Computed values

At the HSE06 level, BaIr$_{2}$B$_{2}$ (I4/mmm, no. 139) shows a calculated E$_{g}$ of 0.00 eV.

At the DD-r²SCANH with spin-orbit coupling level, LaGaSe$_{2}$ (Pm, no. 6) shows a calculated E$_{g}$ of 0.99 eV.